DFT results

Q: What does PBEsol give for BeCu2GeSe4 (space group I-4, #82)?
A: The highest Γ-point phonon frequency of the simulation cell is 481.5 cm^-1.